- adsorbed CH$_3$ on tetragonal WSi$_2$(112) (Si termination, 8.0 Cl/nm² preadsorbed), 1.24 nm² cell: rev-vdW-DF2 (remark: the surface itself rearranges; the layer rearranges into a lower form than its reference; the layer has a lower arrangement that the search missed; may include a further rebuilding of the surface) shortest bond from adsorbate C to surface Si 1.88 Å, C-H bond length within the adsorbate 1.10 Å
- CH3CNC(CH2)CH2 adsorbed on CoSi2(110) exposing both Co and Si atoms: rev-vdW-DF2 (remark: the surface itself rearranges) shortest bond from adsorbate C to surface Si 1.92 Å, shortest bond from adsorbate C to surface Co 2.33 Å, shortest bond from adsorbate N to surface Co 2.09 Å, longest C-C bond length within the adsorbate 1.52 Å, longest C-N bond length within the adsorbate 1.47 Å